Computed values

## Nb₂O₅ in Pmmn, biaxially strained by -2% in the (010) plane
GGA-PBEsol results
unit cell dimension a: 3.741 Å
length of lattice vector b: 13.12 Å
unit cell dimension c: 3.865 Å
theoretical density: 4.653 g/cm^3
average nearest-neighbor distance ⟨dNN⟩: 1.865 Å
shortest O–X distance (X in the first shell): 1.809 Å
measured: unstrained Nb2O5 (phase not stated): density = 4.47 g/cm³ (theoretical (fully dense))

## Mn₃Ca₂Sr₂F₁₄ in P-62m
PBE+U results
unit cell dimension a: 6.743 Å
unit cell dimension c: 7.359 Å

## TiSrO₃ in P6₃/mmc
GGA-PBE results
unit cell dimension a: 5.626 Å
unit cell dimension c: 13.86 Å
theoretical density: 4.810 g/cm^3
average nearest-neighbor distance ⟨dNN⟩: 2.101 Å
min. NN distance for Ti: 1.918 Å
measured: TiSrO3 (Pm-3m): density = 5.1 g/cm³

## CrMo₂NbN₄ in P2/m, biaxially strained by +3% in the (100) plane
GGA-PBE results
unit cell dimension a: 4.831 Å
length of lattice vector b: 2.950 Å
unit cell dimension c: 5.755 Å
theoretical density: 7.953 g/cm^3
average nearest-neighbor distance ⟨dNN⟩: 2.159 Å
shortest Cr–X distance (X in the first shell): 2.140 Å

## WVGe₂Si₂ in P4/mmm
r²SCAN results
unit cell dimension a: 3.233 Å
unit cell dimension c: 7.960 Å
theoretical density: 8.708 g/cm^3
average nearest-neighbor distance ⟨dNN⟩: 2.560 Å
shortest Ge–X distance (X in the first shell): 2.598 Å
longest Ge–X distance (X = first-shell neighbor): 2.764 Å

## Sr₂OCl₂ in Cmmm
r²SCAN results
unit cell dimension a: 5.066 Å
length of lattice vector b: 13.68 Å
unit cell dimension c: 3.473 Å
theoretical density: 3.618 g/cm^3
average nearest-neighbor distance ⟨dNN⟩: 2.706 Å
shortest O–X distance (X in the first shell): 2.412 Å

## Ga4Al4N7As in Pm, at 1.5 GPa
GGA-PBE results
unit cell dimension a: 5.670 Å
length of lattice vector b: 3.234 Å
unit cell dimension c: 10.93 Å
theoretical density: 4.705 g/cm^3
average nearest-neighbor distance ⟨dNN⟩: 1.954 Å
shortest As–X distance (X in the first shell): 2.263 Å

## Al₂Os in I4/mmm, biaxially strained by +1.6% in the (001) plane
GGA-PBE results
unit cell dimension a: 3.235 Å
unit cell dimension c: 8.251 Å
theoretical density: 9.394 g/cm^3
average nearest-neighbor distance ⟨dNN⟩: 2.653 Å
shortest Os–X distance (X in the first shell): 2.653 Å
longest Os–X distance (X = first-shell neighbor): 3.235 Å
measured: unstrained Al2Os (MoSi2 type, I4/mmm): a = 3.162, c = 8.302 Å

## FeB₂SnO₆ in P-1
PBE+U results
unit cell dimension a: 4.785 Å
length of lattice vector b: 4.801 Å
unit cell dimension c: 5.826 Å

## CoNiB in Fmmm
GGA-PBEsol results
unit cell dimension a: 4.152 Å
length of lattice vector b: 6.935 Å
unit cell dimension c: 6.987 Å
theoretical density: 8.480 g/cm^3
average nearest-neighbor distance ⟨dNN⟩: 2.097 Å
shortest Ni–X distance (X in the first shell): 2.111 Å

## HfWAlC in P-6m2, at 4 GPa
GGA-PBEsol results
unit cell dimension a: 3.085 Å
unit cell dimension c: 13.74 Å
theoretical density: 11.77 g/cm^3
average nearest-neighbor distance ⟨dNN⟩: 2.321 Å
shortest Al–X distance (X in the first shell): 2.755 Å
longest Al–X distance (X = first-shell neighbor): 3.085 Å

## NiTi₃Si₄ in Pm, +0.75% strain applied along the [001] axis
GGA-PBE results
unit cell dimension a: 4.960 Å
length of lattice vector b: 3.811 Å
unit cell dimension c: 6.155 Å
theoretical density: 4.580 g/cm^3
average nearest-neighbor distance ⟨dNN⟩: 2.436 Å
shortest Ti–X distance (X in the first shell): 2.494 Å